{"compound": "diamond-cubic Ge", "space_group": "Fd-3m", "system": "H at an interstitial site adjacent to Sn at a substitutional site (Hᵢ–Sn_Ge), trigonal C_3v center with net charge -1, cell parameters taken from experiment", "method": "DFT-PBEsol", "remark": "the cell may be too small", "H-Ge bond distance at the defect in the 64-site cell with one k-point [Å]": 1.671}